crystal & space group & system & theory & remark & result \\
\hline
Si₃H₈(ads) on IrSi(011) (b < a < c setting) with outermost Si layer & - & - & rev-vdW-DF2 & this method missed its lab check on binding energies; some starts fell apart, so it may be short-lived & harmonic free energy of adsorption at 10 Pa (200 °C) 0.64 eV; harmonic free energy of adsorption at 10 Pa (300 °C) 0.90 eV; harmonic free energy of adsorption at 10 Pa (400 °C) 1.15 eV \\
the gas-phase reaction Pt(CO)3(SMe2) → Pt(CO)2(SMe2) + CO & - & - & a collision-limit estimate on PBE0-D3(BJ) & not checked against measurements & log10 of an upper bound on the high-pressure rate constant in s⁻¹ (200 °C) 9.7; log10 of an upper bound on the high-pressure rate constant in s⁻¹ (300 °C) 11.1; log10 of an upper bound on the high-pressure rate constant in s⁻¹ (400 °C) 12.0 \\
α-quartz SiO2(0001) with 9.7 geminal silanols per nm² & - & O atom (bonded to O and Si of the surface) of reacted atomic O (turned into HO2 (with OH from the slab, on Si)), coverage 0.70 per nm² & r²SCAN on r²SCAN+rVV10 geometries & other products may be lower & Bader charge of O (ground state) -0.81 e \\
NHNH* dissociation to 2 NH* on W(110) & - & - & rev-vdW-DF2 & this method missed its lab check & activation barrier from the adsorbed reactant 0.15 eV; energy of the transition state relative to the gas-phase reactant -3.72 eV \\
transfer of one hydrogen atom from SiH₂I₂* to the surface, leaving SiHI₂*, on Ni/Si-terminated NiSi(111) with Si preadsorbed at an areal density of 2.6 nm⁻² & - & 1.16 nm² cell & RPBE//rev-vdW-DF2 & not checked against measurements & reaction energy (each species adsorbed separately) -0.88 eV \\
SrIrGe₃ & I4mm & r2SCAN structure & LAK + Boltzmann transport with a constant relaxation time & the same calculation in r2SCAN missed its lab check on Hall coefficients for a constant mean free path; the mean Hall coefficient's sign depends on the scattering that is assumed & ordinary weak-field Hall coefficient at 295 K (negative if electron-like) (field along a) 1.96 ×10⁻¹⁰ m³/C; ordinary weak-field Hall coefficient at 295 K (negative if electron-like) (field along c) 4.59 ×10⁻¹⁰ m³/C; ordinary weak-field Hall coefficient at 295 K (negative if electron-like) (averaged over directions) 2.83 ×10⁻¹⁰ m³/C \\
amorphous In-Ga-Zn oxide (In:Ga:Zn = 2:1:2) & - & Ga atom (bonded to 4 O; 2.35 Å from the defect) at interstitial H (charge +1; as a hydroxyl; nearest metals Ga at 2.3 Å, Ga at 2.3 Å, Zn at 2.7 Å, In at 2.8 Å and Zn at 3.0 Å) & LAK on r²SCAN geometries & such values missed their lab check; a learned potential made the glass; the sign means little, as η is near 1 & quadrupole coupling C_Q of ⁷¹Ga -14.8 MHz \\
the gas-phase dissociative ionization e⁻ + MoCp(NH2)2 → Mo(NH2)2⁺ + Cp + 2 e⁻ & - & - & PBE0-D3(BJ)//ωB97X-D3(BJ) & not checked against measurements; a ground state's spin is unsure & thermochemical threshold energy at 0 K 10.15 eV \\
alpha-Al2O3 & R-3c & F on O's site next to interstitial H, charge +1, spin 1/2, about C1 symmetry, nucleus: O with 4 Al at 1.86 to 2.00 Å and 1 H at 2.00 Å, 2.0 Å from the atom with the most spin & HSE06 & this charge is never the stable one & net p spin on the atom (in its PAW sphere) 0.055 electrons \\
bare TiN(100) & - & reaction [C4H9S]* + WCl5 → Cl* + [C4H9S]WCl4 at a full inhibitor layer of butanethiol (bound by BuSH → C4H9S* + ½ H2; 5.6 per nm²), 1.78 nm² cell, gas at 10 Pa & transition-state theory on r²SCAN+rVV10 & not checked against measurements; from a constrained structure, not a true saddle; other bonds change too; the reference layer relaxed to a lower form; the top may be a constrained point on the way into the layer; with estimated vibrations & Arrhenius activation energy of the reaction from the adsorbed state (400 °C) 2.64 eV; log10 of the prefactor of the reaction from the adsorbed state in s⁻¹ (400 °C) 12.2; log10 of the rate constant of the reaction from the adsorbed state in s⁻¹ (400 °C) -7.6; log10 of the reaction probability per collision (400 °C) -20.7 \\
the aqueous oxidation of the Ge-Si bond of GeH2(SiH3)-SiH3 (a cluster model of SiGe) by H2O2 with HCl & - & 3 further explicit waters, etchant at 1 mol/L, its parts already together, one-step oxidation & PBE0-D3(BJ)/SMD//B3LYP-D4 & this method missed its lab check & Gibbs energy of the reactant complex relative to the separated reactants (25 °C) 30.1 kJ/mol; Gibbs energy of the transition state relative to the separated reactants (Ge-O forms, Si-O forms, Ge-Si breaks, O-O breaks and H transfer, 25 °C) 123.4 kJ/mol; Gibbs energy of the product complex relative to the separated reactants (25 °C) -400.8 kJ/mol \\
[Sn(HO₂)₂(OH)₄]²⁻(aq) & - & octahedral, singlet, ligand bound by 2 O, protonated at O ×2; ligand, in any protonation state: peroxide & B3LYP-D4/C-PCM with no outer waters & - & O-H bond length of the most positive H 0.970 Å; zero-point energy 221.8 kJ/mol; coordination number of Sn 6 \\
melt-quenched amorphous InGaZnO₄ (quench rate 270 K/ps) & - & In atom (neighbours O at 2.02, 2.03, 2.08, 2.29 and 2.44 Å; nearest metal In at 3.17 Å; 4.91 Å from the defect) at an O vacancy (charge +1; the missing O was bonded to 2 In, 1 Ga and 1 Zn; nearest metals In at 1.9 Å, Zn at 2.3 Å, In at 2.8 Å, Ga at 3.3 Å and Ga at 3.4 Å) & LAK on r²SCAN geometries & a learned potential made the glass; it may ionize in a larger cell; this form is never the stable one in HSE06 & net s spin on the atom (in its PAW sphere) 0.004 electrons; net p spin on the atom (in its PAW sphere) 0.001 electrons; net d spin on the atom (in its PAW sphere) 0.000 electrons \\
loss of one I atom from adsorbed SiClI₃ to the surface, forming SiClI₂* and I*, on Si-terminated MoSi₂(112) in the tetragonal phase & - & - & rev-vdW-DF2 & not checked against measurements; an adsorbate has partly split & reaction energy (each species adsorbed separately) -0.45 eV \\
the gas-phase protolysis Ru(C2H5)Cp(CO)2 + HCl → RuCpCl(CO)2 + C2H6 & - & - & PW6B95-D3(BJ) on a saddle from the learned potential OrbMol-v2 & not checked against measurements; DFT didn't confirm this saddle & transition-state electronic energy relative to the separated reactants (singlet path, step 2 of 2) 46.2 kJ/mol \\
Si₃Ge (P-4m2) with a substitutional As concentration of 2.5×10²⁰/cm³ (0.694% of Si lattice sites) & - & ordered alloy, periodic array of neutral dopants, site beside 2 Si and 2 Ge, at the undoped r2SCAN lattice, site symmetry mm2, no spin-orbit coupling & r2SCAN & not checked against measurements; another form is close in energy, and other methods may prefer it; the sampled k-points may miss some valleys & Fermi level above the conduction band edge (undoped host with as many electrons in jellium) 0.252 eV \\
SiBr₃N(CH₃)₂* on Si-terminated Mo₅Si₃(110) & - & - & r²SCAN+rVV10//rev-vdW-DF2 & the same calculation in rev-vdW-DF2 missed its lab check & adsorption energy (negative if bound) -0.71 eV; formation energy (against CH4(g), NH3(g), SiH4(g), HBr(g) and H2(g)) -1.56 eV \\
Σ11 (332)[1-10] symmetric tilt grain boundary in rock-salt ZrN & - & - & PBEsol & not checked against measurements; a lower structure may exist & grain boundary energy 2.226 J/m² \\
Ga₂O₃ & C2/m & cleavage fracture on (1̄11) planes, β-gallia-type structure, axes b < c < a, β = 104°, cut between atomic planes 0.30 Å apart, with O outermost on both sides & r2SCAN & - & rigid separation energy (at a rigid opening of 1.4 Å) 3.384 J/m²; rigid separation energy (at a rigid opening of 1.9 Å) 3.849 J/m²; rigid separation energy (at a rigid opening of 2.6 Å) 4.126 J/m²; rigid separation energy (at a rigid opening of 3.6 Å) 4.251 J/m²; rigid separation energy (rigidly separated, far apart) 4.298 J/m² \\
ordered Hf₀.₅Zr₀.₅O₂ & Pc & oxygen divacancy (VO–VO), polar orthorhombic phase, Hf and Zr in alternate (001) planes, charge +1, spin 1/2, on the O site with 1 Hf and 2 Zr at a mean 2.11 Å and the O site with 2 Hf and 2 Zr at a mean 2.19 Å, about C1 symmetry, nucleus: Zr with 5 O at 2.03 to 2.29 Å, 3.93 Å from the atom with the most spin & r²SCAN on HSE06 geometries & - & quadrupole coupling eQVzz/h of ⁹¹Zr -33.9 MHz; net spin on the atom (in its Voronoi cell) 0.145 electrons \\
Cu (111), bare & - & reaction Hf(NMe2)4 → C8H23HfN4* + H* (by C-H scission; Hf(NMe2)4 = tetrakis(dimethylamido)hafnium) at a full inhibitor layer of CF3COOH (bound by CF3COOH → C2O2F3* + ½ H2; 6.1 per nm²), 1.48 nm² cell, gas at 10 Pa & transition-state theory on r²SCAN+rVV10 & not checked against measurements; a higher saddle may lie on the way; a surface atom is drawn up, over an unknown barrier; an unconfirmed saddle; the inhibitors move aside, over an unknown barrier; with estimated vibrations & log10 of the reaction probability per collision (250 °C) -31.8 \\
the aqueous cleavage of the Si-C bond of Si(OH)3-CH2SiH3 (a cluster model of SiC or SiCO) by HF with H3O⁺ & - & 3 further explicit waters, etchant at 1 mol/L, its parts already together, an alternative to the lowest path found, direct path with no adduct & LC-ωPBE-D3(BJ)/SMD//B3LYP-D4 & this method missed its lab check & Gibbs energy barrier at 25 °C (largest rise from the reactants or any minimum reached first) 152.8 kJ/mol \\
the reaction Al(C2H5)3* → Al(C2H5)2* + C2H5* on Al-terminated θ-CuAl2(001) precovered with 8.2 Cl per nm² & - & 1.46 nm² cell & harmonic transition-state theory on RPBE//rev-vdW-DF2 & the surface itself rearranges; may be too fast, as any rise to the separated fragments isn't counted; the reactant is unbound in this method, so this means little & log10 of the forward rate constant in s⁻¹ (200 °C) 0.6; log10 of the forward rate constant in s⁻¹ (300 °C) 2.5; log10 of the forward rate constant in s⁻¹ (400 °C) 3.8 \\
Li₂AgAl & F4̄3m & - & r2SCAN & not checked against measurements & product ρλ of resistivity and mean free path (constant mean free path) 8.88 ×10⁻¹⁶ Ω m² \\
isolated Ta atom on defective free-standing ML 1H-TaS₂ (one V_S, upper S sublayer) & - & at the transition state for passing through & rev-vdW-DF2 & - & deformation energy of the sheet 4.81 eV \\
dipolar dissociation (DD) channel e⁻ + BHCl → Cl⁻ + [BH]⁺ + e⁻ (gas phase) & - & - & ωB97M-V//ωB97X-D3(BJ) & not checked against measurements & thermochemical threshold energy at 0 K 10.55 eV \\
Ru (0001), bare & - & reaction Ru(C6H6)(chd) → C12H13Ru* + H* (by C-H scission; Ru(C6H6)(chd) = (benzene)(1,3-cyclohexadiene)ruthenium) at a full inhibitor layer of butanethiol (bound by BuSH → C4H9S* + ½ H2; 5.7 per nm²), less one molecule per cell,, 1.57 nm² cell & r²SCAN+rVV10 & not checked against measurements & reaction energy (from the separated reactants to the adsorbed products) 0.01 eV \\
YCuPb & P6₃mc & r2SCAN structure & LAK + Boltzmann transport with a constant mean free path & not checked against measurements & transverse orbital magnetoresistance Δρ/ρ (averaged over three axes, with field times mean free path at 100 T nm) 1.2 %; transverse orbital magnetoresistance Δρ/ρ (averaged over three axes, with field times mean free path at 1000 T nm) 83 %; longitudinal orbital magnetoresistance Δρ/ρ (averaged over three axes, with field times mean free path at 100 T nm) 0.20 %; longitudinal orbital magnetoresistance Δρ/ρ (averaged over three axes, with field times mean free path at 1000 T nm) 6.7 % \\
gaseous Au(OH) & - & name: hydroxogold & binary-encounter-Bethe (BEB) theory on Hartree-Fock orbitals with an ωB97M-V threshold & not checked against measurements; Hartree-Fock's electronic state may differ from DFT's & total electron-impact ionization cross section at 10 eV 0.0196 Å²; total electron-impact ionization cross section at 12 eV 0.289 Å²; total electron-impact ionization cross section at 15 eV 1.12 Å²; total electron-impact ionization cross section at 20 eV 2.87 Å²; total electron-impact ionization cross section at 30 eV 5.27 Å²; total electron-impact ionization cross section at 50 eV 7.31 Å² \\
the gas-phase dissociation Rh(CNMe)⁺ → Rh + CNMe⁺ & - & CNMe: methyl isocyanide & ωB97M-V//ωB97X-D3(BJ) & not checked against measurements; a ground state's spin is unsure; an atom's spin-orbit lowering may be too small & dissociation energy at 0 K 7.13 eV \\
β-Si₃N₄ & - & P substituting for N (PN), 6h N site, charge +1, 1 unpaired electron, no free-carrier scattering, 1e20 defects/cm³, 300 K, relaxation-time approximation & PBEsol (partly with r²SCAN force constants) + T-matrix and Boltzmann transport & the same calculation in r2SCAN missed its lab check on dopants that give free carriers; the defect's scattering is probably a little low; leaves out scattering by the defect's spin or reorientation; this method makes the pure crystal's conductivity far too high; rough, as an atom is too loosely held to be harmonic & phonon frequency (below which 50% of the heat is carried) 4.4 THz; phonon mean free path (below which 50% of the heat is carried) 68 nm \\
monoclinic HfO2 & P21/c & H migration by the interstitial mechanism, path: the lowest for long-range travel within one plane, charge +1 & HSE06 & a rival form or path lies close; not checked against measurements & lowest principal value of the saddle's elastic dipole less the ground state's orientation average (positive if it expands the crystal) -4.2 eV; middle principal value of the saddle's elastic dipole less the ground state's orientation average (positive if it expands the crystal) 1.6 eV; highest principal value of the saddle's elastic dipole less the ground state's orientation average (positive if it expands the crystal) 6.6 eV \\